Computed values

[r2SCAN] AuCu3-type ScIn3 [Pm-3m]: interband ε2 (0.5 eV) = 32, interband ε2 (0.75 eV) = 18, interband ε2 (1 eV) = 43, interband ε2 (1.25 eV) = 43, interband ε2 (1.5 eV) = 40, interband ε2 (2 eV) = 27